First-principles data

r2SCAN gives Au2Zn7 [P-3m1] a real part of the relative permittivity at 633 nm of -21 and an imaginary part of the relative permittivity at 633 nm of 28.

r2SCAN+rVV10 gives scandium monoselenide (ScSe) [Cmcm] a real part of the relative permittivity at 633 nm of -1.7 and an imaginary part of the relative permittivity at 633 nm of 4.4.

r2SCAN gives Zn6Al [P4/nbm] a real part of the relative permittivity at 633 nm of -49 and an imaginary part of the relative permittivity at 633 nm of 25.

r2SCAN predicts that HfAg4Zn5 [P4/mmm] has a real part of the relative permittivity at 633 nm of -14 and an imaginary part of the relative permittivity at 633 nm of 7.3.

r2SCAN gives V2Fe2Co2GeSi [P-4m2] a real part of the relative permittivity at 633 nm of 35 and an imaginary part of the relative permittivity at 633 nm of 43.

r2SCAN predicts that ScGe3 [Cmcm] has a real part of the relative permittivity at 633 nm of -10 and an imaginary part of the relative permittivity at 633 nm of 28.

r2SCAN gives Ag6Zn3Al2 [R-3m] a real part of the relative permittivity at 633 nm of -19 and an imaginary part of the relative permittivity at 633 nm of 16.

r2SCAN gives Mg2Au3Ga [P-3m1] a real part of the relative permittivity at 633 nm of -27 and an imaginary part of the relative permittivity at 633 nm of 27.

r2SCAN predicts that Cu6Au5Ge [Immm] has a real part of the relative permittivity at 633 nm of -14 and an imaginary part of the relative permittivity at 633 nm of 10.

r2SCAN predicts that Pd2AgAu9 [P4/mmm] has a real part of the relative permittivity at 633 nm of -7.1 and an imaginary part of the relative permittivity at 633 nm of 12.

r2SCAN predicts that La3Os [Pnma] has a real part of the relative permittivity at 633 nm of -1.9 and an imaginary part of the relative permittivity at 633 nm of 21.

r2SCAN gives Mg3RhCu [Cmcm] a real part of the relative permittivity at 633 nm of -6.1 and an imaginary part of the relative permittivity at 633 nm of 11.

r2SCAN predicts that L12 LaPd3 [Pm-3m] has a real part of the relative permittivity at 633 nm of 26 and an imaginary part of the relative permittivity at 633 nm of 14.

r2SCAN gives Pd5Ga2Ge [Pbam] a real part of the relative permittivity at 633 nm of -3.6 and an imaginary part of the relative permittivity at 633 nm of 18.

r2SCAN gives Ba2Ga3Si [Fmmm] a real part of the relative permittivity at 633 nm of 4.3 and an imaginary part of the relative permittivity at 633 nm of 16.

r2SCAN gives ordered HfIn0.8Al0.2 [P4/mmm] a real part of the relative permittivity at 633 nm of 3.0 and an imaginary part of the relative permittivity at 633 nm of 18.

r2SCAN gives Cu3Bi [Pm-3m] a real part of the relative permittivity at 633 nm of -4.4 and an imaginary part of the relative permittivity at 633 nm of 23.

r2SCAN gives YH3 [Fm-3m] a real part of the relative permittivity at 633 nm of 10 and an imaginary part of the relative permittivity at 633 nm of 13.

r2SCAN predicts that Ni3RhAs8 [P2/m] has a real part of the relative permittivity at 633 nm of 11 and an imaginary part of the relative permittivity at 633 nm of 24.

r2SCAN gives Hf5Zr2Co2Pd [P4/mbm] a real part of the relative permittivity at 633 nm of 3.9 and an imaginary part of the relative permittivity at 633 nm of 22.

r2SCAN+rVV10 predicts that rock salt gadolinium antimonide has a real part of the relative permittivity at 633 nm of 8.0 and an imaginary part of the relative permittivity at 633 nm of 13.

r2SCAN predicts that Ca2Pd6P3 [P-62m] has a real part of the relative permittivity at 633 nm of -0.28 and an imaginary part of the relative permittivity at 633 nm of 18.

r2SCAN gives Ba2AuIn7 [P4mm] a real part of the relative permittivity at 633 nm of -3.9 and an imaginary part of the relative permittivity at 633 nm of 22.

r2SCAN predicts that Ti4Pd4Au [I4/mmm] has a real part of the relative permittivity at 633 nm of 6.5 and an imaginary part of the relative permittivity at 633 nm of 25.